ZnCdTe2 in #25 by Stillinger-Weber (force field) -> cell volume per atom 31 Å³/atom
BiAu3Na2KSb in #160 by r2SCANh -> cell volume per atom 27 Å³/atom
BiYK2Se3S in #6 by PET-OMat-S (machine-learned potential) -> cell volume per atom 30 Å³/atom
HfScP2 in #123 by rev-vdW-DF2 -> cell volume per atom 18 Å³/atom
AlGa2In2N5 in #160 by r2SCAN+D3(BJ)+SOC -> cell volume per atom 13 Å³/atom
LuNaPo2 in #166, +1.6% uniaxial strain along [11-20] by r2SCAN -> cell volume per atom 33 Å³/atom
SnNiAuIn in #156 by OFR2 -> cell volume per atom 19 Å³/atom
Zr2Ta4C3 in #156 by LDA -> cell volume per atom 14 Å³/atom